* Ti5VC6 in P-3m1: r²SCAN+rVV10 average DOS within approximately ±0.4 eV of the Fermi level 0.217 states/eV per atom
* ordered SnS0.4Se0.4Te0.2 in No. 160: hybrid DFT (HSE06) V/N 27.6 Å3/atom
* ZnAuYLa in No. 216: PET-MAD-S 1.6 (machine-learned potential) compression modulus 63 GPa
* ordered Sn0.5Ge0.125Si0.375 in No. 160: DFT (r2SCAN) cell parameter a 4.247 angstrom, c-axis length 42.32 angstrom, mass per unit volume 4.761 g/cc, ⟨d_NN⟩ 2.562 angstrom
* Ga6InAs5Sb2 in No. 44: TM (remark: doubtful: the gap is so narrow that the bands may be crossed or inverted) calculated VBM–CBM gap 0.03 eV
* Al3Ru2Ca in No. 123: DFT (r2SCAN) V/N 16.4 Å3/atom
* B7N6As in No. 160: PET-OMat-S (machine-learned potential) V/N 7.5 Å3/atom
* MgSn5 in R32: optPBE-vdW V/N 27.3 Å3/atom
* CsPbO6I in P312, on the lattice of CsGeO6I: hybrid DFT (HSE06) calculated VBM–CBM gap 4.40 eV
* Ag2ZnGeS3Te in Cm, on the lattice of Ag2ZnSnS3Te: DFT (r2SCAN) calculated smallest direct gap 0.375 eV
* GaFe2Zr in No. 225: DFT-PBEsol magnetization M 0.22 μB per atom
* Ta10PdPt in C2/m: PET-OMAD-S (machine-learned potential) compression modulus 200 GPa